First-principles data

formula	space group	theory	result
rhombohedral Ni2Sb3	R-3c, rhombohedral	r2SCAN	absorption cross section per particle volume (C_abs/V) for a small sphere immersed in water, 400 to 700 nm 12 μm²/μm³; absorption cross section per particle volume (C_abs/V) for a small sphere immersed in water, 700 to 1350 nm 3.6 μm²/μm³
tokyoite (Ba2HMnO9V2)	-	r2SCAN+U	μ_Mn 3.35 Bohr magnetons